First-principles data

CH2CH(ads) → C2H2(ads) + H(ads) on Si-terminated Mo5Si3(110) / r2SCAN+rVV10//rev-vdW-DF2 (remark: not checked against measurements) / reaction energy (each species adsorbed separately) -0.49 eV
*CH3NCH2 → *CH3NCH + *H on the Al/Rh-terminated RhAl(110) facet / r2SCAN+rVV10//rev-vdW-DF2 (remark: not checked against measurements) / reaction energy (each species adsorbed separately) -0.47 eV
the reaction Ru(Me-amd)2(CO)2* + O* → Ru(CH3NC(CH3)NCH2)(Me-amd)(CO)2* + OH* on Ru(10-11), Me-amd: N,N'-dimethylacetamidinate / rev-vdW-DF2 (remark: this method puts whole depositions too far uphill) / reaction energy (each species adsorbed separately) -0.02 eV
bare Co(0001) surface, reaction HfCp(NMe2)3 → C11H22HfN3* + H* (by C-H scission; HfCp(NMe2)3 = (cyclopentadienyl)tris(dimethylamido)hafnium), slab cell with a surface area of 0.84 nm² / optB88-vdW//r2SCAN+rVV10 (remark: not checked against measurements) / reaction energy (from the separated reactants to the adsorbed products) -1.51 eV
reaction Al(acac)(CH3)* → Al(acac)* + CH3* on Al-terminated θ-CuAl2(001) precovered with 10.9 O per nm², 1.46 nm² cell, acac: acetylacetonate / optB88-vdW//rev-vdW-DF2 (remark: this method puts whole depositions too far uphill; the surface itself rearranges; the layer rearranges into a lower form than its reference; an adsorbed state may be short-lived; the layer has a lower arrangement that the search missed; may include a further rebuilding of the surface) / reaction energy (each species adsorbed separately) -0.30 eV
SiH3F(ads) → SiH3(ads) + F(ads) on Si-terminated TaSi2(10-12) / RPBE//rev-vdW-DF2 (remark: not checked against measurements) / reaction energy (each species adsorbed separately) -0.09 eV
*CH3CH → *CH3 + *CH on the Al-terminated (100) facet of RuAl / rev-vdW-DF2 (remark: not checked against measurements) / reaction energy (each species adsorbed separately) 0.14 eV
CH3C(CH2)NC(CH2)N(ads) → CH3CCH2(ads) + CH2C(N)N(ads) on mixed-terminated (Ni/Si) NiSi(111) / optB88-vdW//rev-vdW-DF2 (remark: not checked against measurements) / reaction energy (each species adsorbed separately) -0.71 eV
AlBrCl(ads) → AlCl(ads) + Br(ads) on Al-terminated Al3Ti(110) / optB88-vdW//rev-vdW-DF2 (remark: this method puts whole depositions too far uphill) / reaction energy (each species adsorbed separately) 0.30 eV
reaction H2* + F* → HF* + H* on Mo/Si-terminated tetragonal MoSi2(110) / RPBE//rev-vdW-DF2 (remark: not checked against measurements) / reaction energy (each species adsorbed separately) 1.01 eV
surface reaction of acac ligands with adsorbed H2O to adsorbed Hacac and OH on Mo(111), Hacac: acetylacetone (enol), acac: acetylacetonate / rev-vdW-DF2 (remark: not checked against measurements) / reaction energy (each species adsorbed separately) 0.03 eV
amorphous Al2O3 with 7.2 OH per nm², reaction [C6H6N]* + MoO2Cl2 → Cl* + [C6H6N]MoO2Cl at a full inhibitor layer of aniline (bound by aniline + OH* → C6H6N* + H2O; 4.5 per nm²), 1.11 nm² cell / optB88-vdW//r2SCAN+rVV10 (remark: not checked against measurements; one patch of a glass that a learned potential made; the slab has a lower form) / reaction energy (from the separated reactants to the separated products) 0.35 eV